{"compound": "M'-type O4TaY", "system": "Sc on the Ta site (ScTa), 1 in 4", "method": "vdW-DF", "net spin moment of the cell [μB]": 2, "largest spin moment on one atom [μB]": 0.618}